{"compound": "B2 NiAl", "space_group": "Pm-3m", "observed": "a = 2.887 Å (B2), density = 5.86 g/cm³", "method": "DFT-PBEsol", "cell parameter a [Å]": 2.862, "crystallographic density D_x [g/cm^3]": 6.067, "mean NN distance [Å]": 2.479, "average nearest-neighbor distance around Ni (CN = 8) [Å]": 2.479}